First-principles data

compound, case, functional, remark, result
O ingress at the Si-terminated (112) face of WSi2 (tetragonal), "starting at the energetically preferred surface site and ending at the preferred site in the first 2.15 Å below the surface, 1.2 O atoms/nm²", rev-vdW-DF2 + harmonic transition-state theory, not checked against measurements, log₁₀ rate constant (s⁻¹) at 200 °C -15.2; log₁₀ rate constant (s⁻¹) at 300 °C -10.3; log₁₀ rate constant (s⁻¹) at 400 °C -6.8
carbon impurity at the CSL Σ5 (310)[001] symmetric tilt boundary in fcc iridium, "optimal segregation site, A = 0.94 nm² per solute atom", r2SCAN, -, minimum C-Ir distance from the solute 2.02 Å; Q_Bader(C solute) -0.59 e; Voronoi volume of the C solute 10.5 Å^3